formula, case, functional, remark, result
"Si dangling bond back-bonded to one Ge, one O and one Si near the interface of HfO2/SiO2 on Si0.5Ge0.5(001) pseudomorphically strained to Si", "depth 0.4 Å in Si0.5Ge0.5, interface 4 = lower (001) Si0.5Ge0.5 face meeting SiO2", DFT-r2SCAN, one site in one model; the same calculation in HSE06 failed its lab check on Si and SiC, "disproportionation energy U_eff for 2 D^q → D^(q+1) + D^(q−1), q = 0 0.70 eV"
CH2NH2⁻ production from H2NCH2CH2NH2 by gas-phase dissociative attachment (neutral fragment CH2NH2), parent molecule: ethylenediamine, CCSD(T)//ωB97X-D3(BJ), not checked against measurements, thermodynamic energy threshold E_thr at 0 K 3.73 eV
α-cristobalite SiO2(101) with 4.9 single silanols per nm², "C atom (in C7H19HfN2O; bonded to 3 H and N; 3.1 Å above the adsorbate-free surface's top heavy atom) of the adsorbed product of the step O-Hf(NEtMe)3* + MeOH → O-Hf(NEtMe)2(OMe)* + HNEtMe (earlier: Hf(NEtMe)4 binds at O-H and loses NEtMe as HNEtMe), coverage 0.61 per nm²", HSE06 ΔSCF on r2SCAN+rVV10 geometries, "its lab check passed, but had no case like this; the product may have lower forms", carbon 1s ionisation energy referred to the adsorbate-free surface's vacuum level after calibration against a single measured line 291.12 eV
Cl on O's site in amorphous In-Ga-Zn oxide (In:Ga:Zn = 10:1:1), "at an O site originally bonded to Ga at 1.86 Å, In at 2.18 Å, In at 2.24 Å, In at 2.28 Å, Fermi level at the conduction band minimum, against ½Cl2 and ½O2", DFT-HSE06, a learned potential made the glass; not checked against measurements; one site in one model; includes a lasting rearrangement of the glass, formation energy at charge +1 1.68 eV